Crystal, Space group, Case, Theory, Remark, Result
Al2As3Ga2Sb, #160, "neutral As vacancy (next to 4 Al), 32-atom cell", WC, doubtful, M_tot per cell 0.091 μ_B; max. atomic spin moment ms 0.006 μ_B
TiGeO4, Cmmm, "N substituting for O (next to 2 Ge and 1 Ti), 6.25% N", PBEsol, -, M_tot per cell 0.998 μ_B; max. atomic spin moment ms 0.556 μ_B
ordered W0.75Mo0.25O3, #75, "substitutional N impurity at the O site (site 6 of 6), 8.33% N", r2SCAN, -, M_tot per cell 1 μ_B; max. atomic spin moment ms 0.271 μ_B
ordered In0.25Ga0.75Se, #156, "substitutional P impurity at the Se site (site 4 of 4), 1 in 16", rev-vdW-DF2, "doubtful: the moment doesn't fit the electron count, so bands are partly filled on this k-mesh", M_tot per cell 0.553 μ_B; max. atomic spin moment ms 0.046 μ_B
ordered Ge1.5Si1.5N4, #5, "neutral N vacancy (site 1 of 4), 28-atom cell", PBE, "doubtful: the moment doesn't fit the electron count, so bands are partly filled on this k-mesh", M_tot per cell 0.882 μ_B; max. atomic spin moment ms 0.208 μ_B
AsClTi, -, "neutral Cl vacancy in a sheet, 36-atom cell", HSEsol, doubtful, M_tot per cell 1 μ_B
Hf3ZrS8, P-3m1, "neutral H interstitial, 36-atom cell", r2SCAN, doubtful, M_tot per cell 0.434 μ_B; max. atomic spin moment ms 0.043 μ_B
BaFe2S4, #173, "substitutional Co impurity at the Fe site, 1 in 8", LDA, -, M_tot per cell 1 μ_B; max. atomic spin moment ms 2.526 μ_B
O3W, #113, "substitutional N impurity at the O site (next to 1 W), 8.33% N", r2SCAN, -, M_tot per cell 1 μ_B
MoTe2, -, "substitutional Sb impurity at the Te site in a sheet, 12.5% Sb", PBE, "doubtful: the moment doesn't fit the electron count, so bands are partly filled on this k-mesh", M_tot per cell 0.750 μ_B; max. atomic spin moment ms 0.137 μ_B
novgorodovaite (CaCH2O3Cl), -, "substitutional Te impurity at the Cl site, 1 in 4", r²SCAN+rVV10, -, M_tot per cell 1 μ_B; max. atomic spin moment ms 0.463 μ_B
rutile F2Mg, -, "substitutional O impurity at the F site, 1 in 16", PBEsol, -, M_tot per cell 1 μ_B
CuBiSCl2, Cmcm, "Zr substituting for Bi, 25% Zr", r²SCAN+D3(BJ), -, M_tot per cell 1 μ_B; max. atomic spin moment ms 0.631 μ_B
AgBaBi, #194, "neutral interstitial H atom, 24-atom cell", r²SCAN+D3(BJ), "doubtful: the moment doesn't fit the electron count, so bands are partly filled on this k-mesh", M_tot per cell 0.503 μ_B; max. atomic spin moment ms 0.069 μ_B
ordered Cd0.5Mg0.5Te, #156, "substitutional In impurity at the Cd site, 11.1% In", PBEsol, doubtful, M_tot per cell 0.500 μ_B; max. atomic spin moment ms 0.126 μ_B
alpha-N4Si3, -, "neutral N vacancy (site 2 of 4), 28-atom cell", LAK, -, M_tot per cell 1 μ_B; max. atomic spin moment ms 0.120 μ_B
CdCsF3, #166, "substitutional Sr impurity at the Cs site, under +3% of biaxial strain in the (111) plane (on the ordered crystal's own axes), 1 in 8", PBE, "doubtful: the moment doesn't fit the electron count, so bands are partly filled on this k-mesh", M_tot per cell 0.594 μ_B; max. atomic spin moment ms 0.029 μ_B
BiSbSe2Te, -, "substitutional Si impurity at the Sb site in a sheet, 1 in 7", LDA, "doubtful: the moment doesn't fit the electron count, so bands are partly filled on this k-mesh", M_tot per cell 0.589 μ_B; max. atomic spin moment ms 0.099 μ_B
cubic perovskite F3KMg, -, "neutral K vacancy, 40-atom cell", PBEsol, doubtful, M_tot per cell 0.188 μ_B; max. atomic spin moment ms 0.007 μ_B
GaScAl2O6, R3, "Sn substituting for Sc, 1 in 4", PBEsol, -, M_tot per cell 0.925 μ_B; max. atomic spin moment ms 0.319 μ_B
ordered Sn0.5Ge0.5O2, #88, "substitutional In impurity at the Ge site, 25% In", B3LYP, doubtful, M_tot per cell 0.235 μ_B; max. atomic spin moment ms 0.031 μ_B
Al5As4GaP2, #8, "neutral As self-interstitial, 36-atom cell", r2SCAN, -, M_tot per cell 1 μ_B; max. atomic spin moment ms 0.206 μ_B
GeO7SiY2, #8, "substitutional F impurity at the O site (site 5 of 5), 1 in 21", PBE, -, M_tot per cell 1 μ_B; max. atomic spin moment ms 0.161 μ_B
zinc blende AlP, -, "neutral Al vacancy, 32-atom cell", LDA, "doubtful: the moment doesn't fit the electron count, so bands are partly filled on this k-mesh", M_tot per cell 1.882 μ_B; max. atomic spin moment ms 0.136 μ_B
hexagonal Na3Sb, P63/mmc, "neutral Sb vacancy, 24-atom cell", r2SCAN, -, M_tot per cell 1 μ_B; max. atomic spin moment ms 0.016 μ_B
C2InV, #156, "substitutional N impurity at the C site (next to 1 V), 6.25% N", PBE, -, M_tot per cell 1.184 μ_B; max. atomic spin moment ms 0.326 μ_B
AlN2Y, #156, "substitutional C impurity at the N site (site 6 of 6), 16.7% C", HSE06, -, M_tot per cell 1 μ_B; max. atomic spin moment ms 0.484 μ_B
MoSSe, #164, "neutral Se vacancy, 24-atom cell", r²SCAN+D3(BJ), -, M_tot per cell 0.001 μ_B; max. atomic spin moment ms 0.000 μ_B
GeSi5N8, I-4, "neutral Si vacancy (site 2 of 2), 28-atom cell", PBE, -, M_tot per cell 4 μ_B; max. atomic spin moment ms 0.408 μ_B
AsLi3, #225, "neutral Li vacancy (next to 8 Li), 64-atom cell", PBE, doubtful, M_tot per cell 0.207 μ_B; max. atomic spin moment ms 0.006 μ_B
ordered Li3Sb0.5As0.5, #166, "neutral As vacancy, 32-atom cell", LDA, "doubtful: the moment doesn't fit the electron count, so bands are partly filled on this k-mesh", M_tot per cell 0.871 μ_B; max. atomic spin moment ms 0.017 μ_B
Mg2CdZnO4, Pm, "Li substituting for Zn, under -1% of biaxial strain in the (001) plane (on the ordered crystal's own axes), 1 in 4", PBEsol, "doubtful: the moment doesn't fit the electron count, so bands are partly filled on this k-mesh", M_tot per cell 0.671 μ_B; max. atomic spin moment ms 0.105 μ_B